AlAgMg2S4 [I-42m] was studied in PBEsol, where its K0 equals 65 GPa.